- PtCu3Al8 [Pm-3m]: r²SCAN, from the optical spectrum free-carrier plasma frequency ω_p 7.24 eV
- Tl3V5O14 [P31m, no. 157]: at 0 K, r²SCAN largest clamped electro-optic coefficient 13.33 pm/V, maximum clamped electro-optic figure of merit n³r 130.9 pm/V, maximum clamped n³r/ε (ε along the applied field) 3.82 pm/V
- GdIrH2 [P63/mmc, no. 194]: r2SCAN meta-GGA highest Γ-point phonon frequency without LO–TO splitting 2013 1/cm, wavenumber of the softest optical phonon 52 1/cm, vibrational frequency of hydrogen moving in phase with its own copies 1333 1/cm
- ScTiGe [P4/nmm, no. 129]: GGA-PBEsol crystal density 5.09 g/cc, density of states at the Fermi level 0.81 per eV per atom
- YTiNbO6 [P21/c, no. 14]: r2SCAN meta-GGA magnetic moment 0.0 μB per atom
- BaCuScTe3 [Cmcm, no. 63]: r2SCAN meta-GGA ΔE_f -1.4 eV per atom
- Th5SiSb3 [C2/m, no. 12]: r²SCAN+rVV10 average volume per atom 29 Å³/atom
- C2H [R-3m]: a calculation of effective masses (r²SCAN on HSE06+D3's structure, without spin-orbit coupling) minimum eigenvalue of the hole effective-mass tensor 0.48 m₀, VB1–VB2 splitting at the VBM 0.00 eV, minimum energy separation to the next conduction band for states near the CBM 4.04 eV, minimum energy spacing between the highest and second-highest valence bands near the band edge 0.00 eV